Calculated properties

gaseous Ni(CO)3(NH3), name: amminetricarbonylnickel by B2GP-PLYP-D3(BJ)//ωB97X-D3(BJ) (remark: not checked against measurements; the double hybrid and the other functionals disagree) -> adiabatic ionisation potential (AIP) 9.06 eV
gaseous Ir(NH2)2, name: diamidoiridium by ωB97M-V//ωB97X-D3(BJ) (remark: not checked against measurements; a ground state's spin is unsure) -> adiabatic ionisation potential (AIP) 8.03 eV
gaseous BClI, name: chloroiodoboron by ωB97M-V//ωB97X-D3(BJ) -> adiabatic ionisation potential (AIP) 6.93 eV
gaseous IrOI2, name: diiodooxoiridium by PBE0-D3(BJ)//ωB97X-D3(BJ) (remark: not checked against measurements; a ground state's spin is unsure) -> adiabatic ionisation potential (AIP) 8.79 eV
gaseous GaMe2(CH2Ph), name: (benzyl)dimethylgallium by PBE0-D3(BJ)//ωB97X-D3(BJ) (remark: not checked against measurements) -> adiabatic ionisation potential (AIP) 7.28 eV, adiabatic EA 0.24 eV, vertical detachment energy of the anion 0.96 eV
gaseous Mg(tBu), name: (tert-butyl)magnesium by ωB97M-V//ωB97X-D3(BJ) (remark: not checked against measurements) -> adiabatic ionisation potential (AIP) 6.20 eV
gaseous BCl2(OMe2), name: dichloro(dimethyl ether)boron by ωB97M-V//ωB97X-D3(BJ) (remark: not checked against measurements) -> adiabatic ionisation potential (AIP) 5.07 eV
gaseous Ta(OEt), name: ethoxotantalum by B2GP-PLYP-D3(BJ)//ωB97X-D3(BJ) (remark: not checked against measurements; spin-contaminated; a ground state's spin is unsure) -> adiabatic ionisation potential (AIP) 6.35 eV
gaseous IrCl, name: iridium monochloride by PBE0-D3(BJ)//ωB97X-D3(BJ) (remark: not checked against measurements) -> adiabatic ionisation potential (AIP) 8.96 eV
gaseous NiCl2(thf), name: dichloro(tetrahydrofuran)nickel by ωB97M-V//ωB97X-D3(BJ) (remark: not checked against measurements; DFT may falsely share the charge between the ion's pieces) -> ionization energy (adiabatic, cation in loosely held pieces) 8.56 eV
gaseous CuO2, name: copper dioxide by ωB97M-V//ωB97X-D3(BJ) (remark: not checked against measurements; a ground state's spin is unsure) -> adiabatic ionisation energy to the rearranged cation 10.24 eV
gaseous AlH2, name: aluminium dihydride by B2GP-PLYP-D3(BJ)//ωB97X-D3(BJ) -> adiabatic ionisation potential (AIP) 7.06 eV
gaseous ZnMeBr, name: bromo(methyl)zinc by CCSD(T)//ωB97X-D3(BJ) (remark: not checked against measurements) -> adiabatic ionisation potential (AIP) 10.14 eV, adiabatic EA 0.22 eV, vertical detachment energy of the anion 1.33 eV
gaseous Mo(CO)(CNMe), name: carbonyl(methyl isocyanide)molybdenum by PBE0-D3(BJ)//ωB97X-D3(BJ) (remark: not checked against measurements; a ground state's spin is unsure) -> adiabatic ionisation potential (AIP) 5.82 eV, vertical electron affinity EA_v 0.71 eV, adiabatic EA 1.07 eV
gaseous C2F5, name: pentafluoroethyl radical by r2SCAN-D4//ωB97X-D3(BJ) -> adiabatic ionisation potential (AIP) 9.31 eV
gaseous IrOBr4, name: tetrabromooxoiridium by CCSD(T)//ωB97X-D3(BJ) (remark: not checked against measurements) -> adiabatic ionisation energy to the rearranged cation 9.15 eV, vertical electron affinity EA_v 3.74 eV, adiabatic EA 4.39 eV